First-principles data

r2SCAN meta-GGA run on Cu2CdSiTeS3 (#8), (110) face, top layer half a plane of Cd, then S, from the bulk band edges finished: VBM depth below vacuum = 5.22 eV
HSE06 hybrid DFT run on K3Os(SO2)(CN)4·H2O (#2), (010) face, top layer ONH, then H, from the bulk band edges finished: VBM depth below vacuum = 6.22 eV
r2SCAN+U run on Fe11O12 (P-1), (010) surface, ending in 0.5 Fe (out of Fe4O3) over Fe3O4, Fe4O3 and O, from the bulk band edges finished: VBM depth below vacuum = 4.22 eV
r2SCAN+U run on titanium vanadium oxide Ti2VO5 (#15), (100) face, top layer VO, then O, from the bulk band edges finished: VBM depth below vacuum = 3.88 eV
HSE06 hybrid DFT run on Ag2Cu(NO3)4 (#2), (011) face, top layer 2 O, then O, from the bulk band edges finished: VBM depth below vacuum = 7.68 eV
r2SCAN meta-GGA run on CuAlSeS (#24), (011) face, top layer Se, then Al, from the bulk band edges finished: VBM depth below vacuum = 5.43 eV
r2SCAN+U run on double perovskite Ca2FeSbO6, (010) face, top layer 2 O, then Ca, from the bulk band edges finished: VBM depth below vacuum = 6.73 eV
HSE06 hybrid DFT run on calcium copper oxide Ca5CuO6 (#12), (131) face, top layer Ca5CuO6, then Ca5CuO6, from the bulk band edges finished: VBM depth below vacuum = 4.82 eV
r2SCAN+rVV10 run on ordered Mg0.75Cd0.25Se (#215), (210) face, top layer half a plane of Mg, then 2 Se, from the bulk band edges finished: VBM depth below vacuum = 6.47 eV
HSE06 hybrid DFT run on RbGd2CuSe4 (Cmcm), (001) surface, ending in Se over Gd, from the bulk band edges finished: VBM depth below vacuum = 5.50 eV
r2SCAN+rVV10 run on ordered CdTe0.875Se0.125 (#216), (100) face, top layer half a plane of Cd, then Te3Se, from the bulk band edges finished: VBM depth below vacuum = 5.34 eV
HSE06 hybrid DFT run on calcium bismuth oxide CaBi2O6 (#162), (10-11) face, top layer O, then O and Bi, from the bulk band edges finished: VBM depth below vacuum = 8.59 eV
HSE06 hybrid DFT run on ordered Mg0.25Cd0.75S (#215), (210) face, top layer half a plane of Cd, then half a plane of S, Mg (out of MgCd) and 2 S, from the bulk band edges finished: VBM depth below vacuum = 6.40 eV
r2SCAN meta-GGA run on BaSrTa2O7 (Immm), (001) surface, ending in Ba over 2 O, from the bulk band edges finished: VBM depth below vacuum = 4.43 eV
HSE06 hybrid DFT run on CsHSi2O5 (#62), (011) face, top layer half a plane of H, then O, from the bulk band edges finished: VBM depth below vacuum = 7.18 eV
HSE06 hybrid DFT run on Gd3GaO6 (Cmc21), (010) surface, ending in 2 O over O, from the bulk band edges finished: VBM depth below vacuum = 7.64 eV
r2SCAN meta-GGA run on SrZrSi2O7 (#14), (010) face, top layer SrZr, then O, from the bulk band edges finished: VBM depth below vacuum = 5.45 eV
HSE06 hybrid DFT run on CdZnSe2 (P-4m2), (001) surface, ending in half a plane of Cd over Se, from the bulk band edges finished: VBM depth below vacuum = 5.74 eV
r2SCAN meta-GGA run on Na2Pd(NO3)4 (#14), (100) face, top layer O, then O and N, from the bulk band edges finished: VBM depth below vacuum = 6.40 eV
r2SCAN meta-GGA run on potassium copper oxide KCuO2 (#63), (010) face, top layer K, then 2 O, from the bulk band edges finished: VBM depth below vacuum = 3.18 eV
r2SCAN meta-GGA run on zirconium tin oxide Zr3SnO8 (#121), (112) face, top layer 2 O, then O, from the bulk band edges finished: VBM depth below vacuum = 7.31 eV
HSE06 hybrid DFT run on Cu2MgSiSeS3 (Cm), (111) surface, ending in Cu over S, from the bulk band edges finished: VBM depth below vacuum = 6.01 eV
r2SCAN+rVV10 run on ordered Ga0.25Al0.75Sb (#215), (210) face, top layer half a plane of GaAl, then 2 Sb, from the bulk band edges finished: VBM depth below vacuum = 4.86 eV
HSE06 hybrid DFT run on In2S3 (I41/amd), (112) surface, ending in half a plane of InS2 over InS2 and S, from the bulk band edges finished: VBM depth below vacuum = 6.95 eV